Simulation summary

| compound | symmetry | case | functional | remark | result |
|---|---|---|---|---|---|
| rearranged form of amorphous Si3N4 with F and NH | - | one impact of a neutral 5 eV O atom, incident along the normal, on a line that passes 1.77 Å from H 0.7 Å above the top and 1.30 Å from N at the top, slab at 0 K, at the moment of the greatest force on the projectile | DFT (r2SCAN) | not checked against measurements; one trajectory, not a mean; a learned potential made the glass | potential energy (relative to the slab at rest and the projectile far away) 1.36 eV |
| amorphous oxide with a metal composition of In:Ga:Zn = 2:1:3 | - | O atom (bonded to 1 In, 1 Ga and 1 Zn; 3.00 Å from the defect) at an O vacancy holding one H (charge -1; as H on metal; the missing O was bonded to 2 In and 2 Zn; nearest metals In at 1.4 Å, In at 2.3 Å, Zn at 2.4 Å, Zn at 3.1 Å and Zn at 3.1 Å) | HSE06 on r²SCAN geometries | such values missed their lab check; a learned potential made the glass; it may ionize in a larger cell; metals trap two of the electrons, and in HSE06 such forms are almost never as stable as charge +1 | quadrupole coupling C_Q of ¹⁷O 5.09 MHz |
| alpha-Al2O3 | R-3c | vacancy of O next to a vacancy of O, net spin 1 μB at charge +1 and 0 μB at charge 0 | DD-r²SCAN | - | mass-weighted displacement ΔQ between the charge states (+1/0) 1.56 amu^½ Å; largest displacement of an atom between the charge states (+1/0) 0.14 Å |
| the reaction ScCp3* → Sc(cyclo[CCHCHCHCH])Cp2* + H* on Al/Sc-terminated Al3Sc(111) precovered with 3.4 C2H5 per nm² | - | 2.03 nm² cell | harmonic transition-state theory on r²SCAN+rVV10//rev-vdW-DF2 | the same calculation in rev-vdW-DF2 missed its lab check on clean surfaces' barriers; the layer rearranges into a higher form than its reference, and a lower one may exist; the surface itself rearranges; may be too fast, as any rise to the separated fragments isn't counted | log10 of the forward rate constant in s⁻¹ (200 °C) 4.6; log10 of the forward rate constant in s⁻¹ (300 °C) 6.1; log10 of the forward rate constant in s⁻¹ (400 °C) 7.1 |